WC gives AgTeSe2 [I4/mmm] a density of states within about 0.4 eV of the Fermi energy of 0.464 states/eV per atom.
revPBE+D3(BJ) gives a Cd substitutional on In (Cd_{In}) (site 2 of 2) in In3AlSb3As [Pmmm] (8.33% Cd) a density of states within about 0.4 eV of the Fermi energy of 0.490 states/eV per atom.
DFT (LDA) predicts that a neutral O interstitial defect (O_{i}) in IrCuAl4 [I422] (24-atom cell) has a density of states within about 0.4 eV of the Fermi energy of 0.359 states/eV per atom.
PW91 gives CaCu5-type SrCu5 a density of states within about 0.4 eV of the Fermi energy of 0.412 states/eV per atom.
r2SCAN+rVV10 gives an In substitutional on Zr (In_{Zr}) in ZrWS4 [P-6m2] (1 in 4) a density of states within about 0.4 eV of the Fermi energy of 0.153 states/eV per atom.
DFT-r2SCAN predicts that a neutral C vacancy (V_{C}) in Ca2Si3C [R32] (24-atom cell) has a density of states within about 0.4 eV of the Fermi energy of 0.250 states/eV per atom.
PBE+D3(BJ) predicts that neutral Se on the Mo site (Se_{Mo}) in TaMoSe4 [P-6m2] (24-atom cell) has a density of states within about 0.4 eV of the Fermi energy of 0.533 states/eV per atom.
DFT-r2SCAN predicts that O substituting for N (site 3 of 3) in HfNb5N6 [P-6m2] (16.7% O) has a density of states within about 0.4 eV of the Fermi energy of 0.239 states/eV per atom.
WC predicts that ZnCuRh4O8 [F-43m] has a density of states within about 0.4 eV of the Fermi energy of 0.389 states/eV per atom.
rev-vdW-DF2 predicts that Al substituting for Ge (next to 4 Ge) in Sn3Ge5 [R3] (1 in 20) has a density of states within about 0.4 eV of the Fermi energy of 0.394 states/eV per atom.
DFT-PBE predicts that PtInGa [F-43m] has a density of states within about 0.4 eV of the Fermi energy of 0.432 states/eV per atom.
optB88-vdW gives a Sc substitutional on Ta (Sc_{Ta}) in TaWS2Se2 [P-6m2] (1 in 4) a density of states within about 0.4 eV of the Fermi energy of 0.266 states/eV per atom.
DFT-r2SCAN predicts that KFe2As2 [I4/mmm] has a density of states within about 0.4 eV of the Fermi energy of 0.610 states/eV per atom, a near-EF spin polarization of -21.27 % and a largest local magnetic moment (spin contribution) of 1.406 Bohr magnetons.
DFT-PBEsol predicts that B substituting for C (next to 4 Nb and 2 Ta) in TaNbC2 [P4/mmm] (1 in 16) has a density of states within about 0.4 eV of the Fermi energy of 0.343 states/eV per atom.
DFT-PBE gives Hf substituting for Na in NaAu2 [Fd-3m] (1 in 8) a density of states within about 0.4 eV of the Fermi energy of 0.371 states/eV per atom.
DFT-PBEsol predicts that a Sn substitutional on Al (Sn_{Al}) in CoNi3Al4 [Im-3m] (1 in 16) has a density of states within about 0.4 eV of the Fermi energy of 0.545 states/eV per atom, a near-EF spin polarization of -9.08 % and a largest local magnetic moment (spin contribution) of 0.403 Bohr magnetons.
DFT-PBEsol predicts that a Si substitutional on C (Si_{C}) in Sn5C3 [P-43m] (8.33% Si) has a density of states within about 0.4 eV of the Fermi energy of 0.255 states/eV per atom.
DFT (LDA) gives an In substitutional on Zn (In_{Zn}) (8-fold site) in V4Zn5 [I4/mmm] (6.67% In) (remark: doubtful: the average over energy may be far from the value at the Fermi level itself, and can even change the other way) a density of states within about 0.4 eV of the Fermi energy of 0.631 states/eV per atom.
optB88-vdW predicts that HfZr3C4 [Cmmm] has a density of states within about 0.4 eV of the Fermi energy of 0.157 states/eV per atom.
DFT-r2SCAN gives a Sb substitutional on Si (Sb_{Si}) in Sn3SiGe4 [P-43m] (1 in 4) (remark: doubtful) a density of states within about 0.4 eV of the Fermi energy of 0.131 states/eV per atom.
r2SCAN+rVV10 predicts that Ni substituting for Cu (12-fold site) in Cu2Sb [P4/nmm] (under -1.5% of biaxial strain in the (001) plane, 1 in 16) has a density of states within about 0.4 eV of the Fermi energy of 0.309 states/eV per atom.
DFT-r2SCAN gives Y2InCu [P4/mmm] a density of states within about 0.4 eV of the Fermi energy of 0.729 states/eV per atom, a GH of 34.90 GPa, a Hill Young's modulus EH of 89.37 GPa, an enthalpy of mixing ΔH_mix from the Pm-3m end members YCu and YIn of 52.84 meV per atom, a Poisson's ratio from the Hill-averaged bulk and shear moduli of 0.280 and a longitudinal sound velocity vl (polycrystalline) of 4.319 km/s.
DFT-r2SCAN predicts that P substituting for Se in Sn2CdSeTe2 [P3m1] (1 in 4) (remark: doubtful) has a density of states within about 0.4 eV of the Fermi energy of 0.224 states/eV per atom.
DFT-r2SCAN gives N substituting for C in Nb2C [P-3m1] (under -1% of biaxial strain in the (0001) plane, 25% N) a density of states within about 0.4 eV of the Fermi energy of 0.377 states/eV per atom.